Within PBE, a (101) film of BaZn2As2 (about 12 Å thick (on the ordered crystal's own axes), with P for the outermost As) is found to have an electron affinity (EA) of 3.8 eV. A sheet of CdCl2 in R-3m (1 layer) was studied in LDA, where its electron affinity (EA) equals 4.3 eV. A (110)-oriented slab of CsCl (about 8 Å thick) was studied in PBE, where its electron affinity (EA) equals 0.9 eV. NbCrO4(1 0 0) surface in I-4m2 (3.9 Å film) was studied in r2SCAN, where its electron affinity (EA) equals 4.2 eV. Ge4Si(1 0 0) surface in C2/m (5.7 Å film, hydrogen-capped) was studied in HSEsol (remark: doubtful: the cell's symmetry or starting geometry may have kept it from a lower structure), where its electron affinity (EA) equals 3.1 eV. Within HSE06@PBE, a freestanding sheet of In2SeS (remark: doubtful) is found to have an electron affinity (EA) of 4.3 eV. Within PBE, the (10-10) surface of 4H-SiC in P63mc (8.0 Å film, hydrogen-capped) is found to have an electron affinity (EA) of 2.0 eV. GeSi2N4(0 1 0) surface in P21/m (5.9 Å film) was studied in PBEsol, where its electron affinity (EA) equals 4.6 eV.